r2SCAN on a learned potential's paths gives Ag migration by the vacancy mechanism in delafossite AgInO2 (space group R-3m) (charge: 1, path: the easiest) a diffusion energy barrier of 0.46 eV.
r2SCAN with HSE06 band edges predicts that a S interstitial in MgHgS$_2$ (space group P3m1, trigonal) (remark: further charges may be stable) has a (0/2+) defect level above the top of the valence band of 0.49 eV and a (0/2+) defect level below the bottom of the conduction band of 1.24 eV.
DD-RSH-CAM gives Al on the Mg site in AgMg$_2$InSe$_4$ (space group I$\bar{4}$2m, tetragonal) a (0/+) defect level above the top of the valence band of 2.85 eV and a (0/+) defect level below the bottom of the conduction band of 0.04 eV.
r2SCAN+rVV10 gives the (001) surface of Ba2PdAs2 (space group C2/m) (ending in Ba over As and Pd) a surface formation energy of 0.61 J/m^2.
r2SCAN+rVV10 predicts that C$_{18}$H$_{10}$N$_4$O$_4$Zn (space group P$\bar{1}$, triclinic) has an E$_{exfol}$ of 32.1 meV Å⁻², an exfoliation energy of 24 meV per atom, an ionization potential of the 2D sheet of 4.60 eV and an electron affinity of the monolayer of 2.44 eV.
HSE06 hybrid DFT gives P migration by the interstitial mechanism in SnO2 (space group P42/mnm) (rutile, charge +5) (remark: r2SCAN's barrier changed by +0.60 eV from the smaller supercell to the larger, so it may not be converged in the cell's size) a ΔE$_m$ ([0 0 1] direction) of 1.41 eV.
r2SCAN+rVV10 with HSE06 band edges gives an O interstitial in Hg$_2$GeO$_4$ (space group Fddd, orthorhombic) (remark: further charges may be stable) a no. of unpaired electrons for defect charge +2 of 0.00, a no. of unpaired electrons for defect charge +1 of 1, a no. of unpaired electrons for defect charge 0 of 0.00 and a no. of unpaired electrons for defect charge -2 of 0.00.
HSE06 hybrid DFT predicts that a chemically disordered alloy of Mo(Se$_{1-x}$S$_x$)$_2$ (x = 0.111) (space group P6$_3$/mmc, hexagonal) has a calculated bandgap of 1.40 eV.